Task: estimate the r²SCAN result for the (110) surface of Zr8N3O2 (space group C2/m) (16.5 Å film).
Answer: surface energy per unit area 1.90 J m-2

Q: What does EAM (force field) give for the (10-10) facet of hexagonal AlTaTi (space group #194) (15.8 Å film)?
A: The surface energy per unit area is 1.27 J m-2.